Calculated properties

compound  symmetry  system  method  remark  result
uncovered (111) face of CoSi₂ with a terminal silicon–cobalt–silicon trilayer  -  Hf atom (bonded to 4 I, and to Co and 3 Si of the surface) of intact adsorbed HfI4, coverage 0.91 per nm²  r²SCAN on r²SCAN+rVV10 geometries  at best metastable, as a reacted form is lower  ground-state QTAIM charge of Hf 1.84 e; final-state Bader charge of Hf, including the core-hole charge 1.40 e; number of electrons gained by the adsorbate on core-hole formation from Bader analysis, which overestimates the charge transfer 1.16
baddeleyite-type HfO₂  -  S_O-W_Hf pair, charge +2, on the O site with 3 Hf at 2.04 to 2.14 Å  DFT-r2SCAN  -  Bader charge on a single Hf atom at 3.3 Å from the defect centre 2.66 e; q_Bader(O) averaged over 3 atoms 3.4 Å from the defect center -1.35 e; Bader charge on a single Hf atom at 3.4 Å from the defect centre 2.57 e; q_Bader(O) averaged over 2 atoms 3.8 Å from the defect center -1.29 e; Bader charge on a single Hf atom at 4.3 Å from the defect centre 2.67 e
W  Im3̄m  vacancy-mediated migration of Hf, on W's site, paired with a vacancy of W  DFT-r2SCAN  -  q_Bader(Hf) at the transition state 1.33 e; Hf magnetic moment at the saddle point 0 μB; saddle-point relaxation volume -0.5 Å^3; minimum Hf-W distance at the transition state 2.76 Å